Within ωB97X-D3(BJ), the gas-phase reaction CoCp(CO)2 + Si(CH3)(OSiH3)3 → Co(CH3)(CO)2 + Si(OSiH3)3(cyclo[CHCHCHCHCH]) (second reactant: a molecular model of a methyl; surface modeled: a low-k organosilicate) is found to have an entropy of the singlet transition state for step 2 of 2 relative to the separated reactants at 298 K and 1 bar of -215.8 J/(mol K) and a ZPE contribution to ΔH‡ referenced to infinitely separated reactants (singlet channel, step 2 of 2) of -0.5 kJ mol⁻¹. cubic C in Fd-3m (under [111] uniaxial compressive stress) was studied in DFT-r2SCAN, where its lowest phonon frequency at 26% compressive strain (small-supercell wavevectors, translational modes excluded, negative if imaginary) equals 15.28 THz. Slip by 1/2[1-10] on the (111) plane in cubic aluminum arsenide (AlAs) in F-43m (shuffle set, free-hole concentration of 2×10²⁰ cm⁻³) was studied in DFT-r2SCAN, where its magnitude of the slip vector equals 4.016 Å. Within HISS, Vac_Si in zincblende SiC (overall spin moment 2 μB when the defect charge is 0, 3 μB when it is -1, metastable arrangement when it is 0) (remark: may be a broken-symmetry spin state; such barriers missed their lab check, and real ones can be far lower) is found to have a classical barrier for electron capture at charge state 0 (configuration-coordinate diagram) of 0.48 eV, a nonradiative electron capture barrier in the Marcus approximation, charge state 0 before capture of 0.47 eV, a classical hole-capture energy barrier from the crossing of the configuration-coordinate curves, initial charge -1 of 2.49 eV and a hole capture barrier from Marcus theory (initial charge state -1) of 2.44 eV. the gas-phase dissociative ionization e⁻ + AlMe(dmae) → Al(dmae) + CH3⁺ + 2 e⁻ (dmae: 2-dimethylaminoethoxo) was studied in PBE0-D3(BJ)//ωB97X-D3(BJ) (remark: not checked against measurements), where its Eth (thermochemical, 0 K) equals 11.87 eV. Within ωB97M-V/C-PCM//B3LYP-D4, the breaking of the germanium–silicon bond of GeH2(SiH3)-SiH3, a cluster mimicking SiGe, by the F⁻ anion with the NH4⁺ cation in water (3 more waters included explicitly, 1 mol dm⁻³ etchant with its components already associated, proceeds directly with no adduct) (remark: this method missed its lab check; ωB97M-V's barriers for Ge and SiGe are far above those from measured etch rates) is found to have a Gibbs energy of activation at 25 °C taken as the largest increase from the reactants or any preceding minimum of 172.3 kJ mol⁻¹ and a log10(k_Eyring/s⁻¹) per bond at 25 °C with 1 mol/L pre-associated etchant of -17.4. the gas-phase dissociative electron attachment e⁻ + YCl2I → YCl2⁻ + I was studied in CCSD(T)//ωB97X-D3(BJ) (remark: not checked against measurements), where its Eth (thermochemical, 0 K) equals 2.18 eV. Within rev-vdW-DF2, CF2 on (1×1)-H/Ru(0001), H at fcc sites (coverage 0.99 per nm², reacted: CHF2 (with H from the surface, on Ru)) (remark: not checked against measurements; other products may be lower) is found to have an energy change on reactive adsorption of the gas-phase molecule (negative if exothermic) of -1.85 eV. Within DFT-HSE06, N occupying the oxygen site in underdense a-InGaZnO4 (ρ = 5.24 g cm⁻³) (mean over 3 sites with 2 In + 1 Ga + 1 Zn around the defect's anion, Fermi level at the conduction band minimum, against ½N2 and ½O2) (remark: a learned potential made the glass; not checked against measurements, and a related check on crystals missed) is found to have a formation energy in charge state -1 of 3.58 eV. Within r2SCAN on PBEsol geometries, a random distribution of Ni on the Si sublattice of orthorhombic nickel silicide (Ni2Si) in Pnma (19% of Si sites, equivalent to 6.2 per 100 total lattice sites) is found to have an electronic density of states at the Fermi energy, N(EF) of 0.59 states/(eV atom). the reaction 2 NH2* → NH3* + NH* on N-terminated ε-TaN(10-11) was studied in rev-vdW-DF2, where its TS N···H distance (bond cleavage) equals 1.34 Å, its TS H···N distance (bond formation) equals 1.35 Å, its imaginary frequency of the transition state (magnitude, rigid slab) equals 1440 cm-1, its net adsorbate charge at the transition state from Bader analysis equals -1.07 e and its ZPE(TS) − ZPE(reactant state) equals -0.14 eV. the aqueous Si(GeH3)(OH)2-GeH3 + H3PO4 reaction (Si–Ge cleavage, SiGe cluster model) (microsolvated by 3 extra waters, 1 mol/L etchant, associative route) was studied in ωB97M-V/C-PCM//B3LYP-D4 (remark: this method missed its lab check; in ωB97M-V/SMD it lies below a neighboring minimum, so is no barrier from that side), where its Gibbs free energy of TS3 (H transfer) relative to the separated reactants at 25 °C equals 60.4 kJ mol⁻¹. gaseous H2S (name: hydrogen sulfide) was studied in ωB97X-D3(BJ), where its Hirshfeld atomic charge of S equals -0.13 e and its net charge on each H atom from Hirshfeld population analysis equals 0.07 e. Within transition-state theory on optB88-vdW//r2SCAN+rVV10, the reaction IiPr → C9H15N2* + H* (by C-H scission; IiPr = 1,3-diisopropylimidazol-2-ylidene) on bare Cu(111) (1.48 nm² cell, gas at 10 Pa) (remark: r2SCAN+rVV10 missed its lab check on sticking probabilities) is found to have an activation energy for reaction out of the adsorbed state from the Arrhenius equation at 250 °C of 1.41 eV, a log10 k_fwd (k_fwd in s⁻¹, adsorbed reactant) at 250 °C of -1.0, a log10(k_−1/s⁻¹) for the reverse step at 250 °C of 6.3 and a log10 of the reaction probability at 250 °C of -0.1. A Ga atom (neighbours O at 1.82, 1.83, 1.85 and 1.92 Å; nearest metal Ga at 2.80 Å; 2.62 Å from the defect) at interstitial H (charge +1; as a hydroxyl; nearest metals Ga at 2.4 Å, Ga at 2.6 Å, In at 2.7 Å, Ga at 2.9 Å and Ga at 3.6 Å) in amorphous In-Ga oxide (In:Ga = 1:5) was studied in LAK on r2SCAN geometries (remark: such values missed their lab check; a learned potential made the glass), where its C_Q(⁷¹Ga) equals 20.2 MHz and its quadrupole asymmetry parameter η equals 0.42. The reaction O-H* + InCl3 → O-InCl2* + HCl (first ligand exchange) on α-cristobalite SiO2(101) surface with 4.9 single silanol groups/nm² (1.63 nm² supercell) was studied in HSE06-D3(BJ)//r2SCAN+rVV10 with a CCSD(T) cluster correction (remark: not checked against measurements), where its reactant adsorption energy (negative if bound) equals -1.40 eV, its reaction energy from separated reactants to separated products equals -0.39 eV, its energy of the adsorbed products relative to the separated reactants, prior to desorption equals -0.77 eV and its desorption energy of the gas-phase product equals 0.38 eV.